DFT results

Q: What does TASK give for HfRhNiZn (space group I-4m2)?
A: The average DOS within approximately ±0.2 eV of the Fermi level is 0.301 states/eV per atom and the mean Fermi velocity ⟨vF⟩ is 6.565 10⁵ m/s.

Q: What does rVV10 give for the TiSiNbGe3 (100) surface (space group C2) (d_slab = 8.6 Å)?
A: The average DOS within approximately ±0.2 eV of the Fermi level is 0.582 states/eV per atom.